crystal  system  method  remark  base-10 logarithm of the unimolecular rate constant from the adsorbed state in s⁻¹ at 250 °C
amorphous SiO2 surface with 4.1 F atoms per nm²  reaction aniline → NHPh* + H* (by N-H scission, opening one of the surface's Si-O bonds), 1.45 nm² supercell, gas pressure 10 Pa  transition-state theory on rev-vdW-DF2//r2SCAN+rVV10  this method missed its lab check on sticking probabilities; one patch of a glass that a learned potential made; the slab has a lower form; with estimated vibrations  0.2
a-Al2O3 with a surface OH coverage of 7.2 per nm²  reaction O-H* + Hf(MeCp)2Me2 → O-Hf(MeCp)Me2* + MeCpH (Hf(MeCp)2Me2 = dimethylbis(methylcyclopentadienyl)hafnium), 2.22 nm² supercell, gas pressure 10 Pa  transition-state theory on optB88-vdW//r2SCAN+rVV10  r2SCAN+rVV10 missed its lab check on sticking probabilities; includes a surface proton's move; one patch of a glass that a learned potential made; the slab has a lower form; with estimated vibrations  4.2